| Formula | Symmetry | Functional | Energy of formation [eV per atom] |
|---|---|---|---|
| Sc2SbTe5 | C2/m | r²SCAN+rVV10 | -0.92 |
| CsNiO2 | Cmce, #64 | DFT (r2SCAN) | -1.26 |
| Ta2NiO4Se2 | Cmmm, #65 | r²SCAN+rVV10 | -2.08 |
| AlV2O4 | I41/amd, #141 | r²SCAN+U | -2.77 |